DFT results

volume diffusion of Y in fcc Ir | r2SCAN (remark: this method missed its lab check) | migration barrier of the pair of substitutional Y and a vacancy on Ir sites: 2.49 eV